Simulation summary

Calculations on Ni replacing Pt (8-fold site) in Pt$_2$AuZn$_7$ (P3m1, trigonal) (1 out of 6) with r²SCAN-L yield a density of states within about 0.4 eV of the Fermi level of 0.321 states/eV per atom. With DFT-r2SCAN, we obtain for RhBi$_2$ (P2$_1$/c, monoclinic) a density of states within about 0.4 eV of the Fermi level of 0.311 states/eV per atom.